Simulation summary

r²SCAN+rVV10 gives the etch step (*O)3SiF + H2O(g) → (*O)2SiF(OH) + *OH (H2O breaking the Si-O back bond; biaxially strained by -4%) on hydroxylated (101) face of α-cristobalite (SiO2) bearing 4.9 Q³ silanols per nm² (supercell cross-section 1.50 nm²) a HOMO level of the slab before the etch step (E_vac = 0) of -8.29 eV, a lowest unoccupied orbital energy of the initial slab on the absolute vacuum scale of -1.46 eV and an outward dipole moment of the cell at the TS relative to the unreacted surface of 0.05 e Å.
DD-PBE0 on HSE06 geometries predicts that F on O's site next to Y on Hf's site in HfO2 in Pca21 (charge -1, spin 1/2, on the O site with 3 Hf at a mean 2.10 Å, about C1 symmetry, nucleus: Hf with 7 O at 2.06 to 2.22 Å, 3.38 Å from the atom with the most spin) (remark: hardly checked against measurements for such a metal; this charge is never the stable one; the electron may be partly the host's own; the orbital term is left out, and may be large; the isotropic part lacks core polarization) has an isotropic hyperfine coupling constant of ¹⁷⁷Hf of 30.6 MHz and a ¹⁷⁷Hf anisotropic hyperfine parameter b (A∥ = a + 2b) of -0.95 MHz.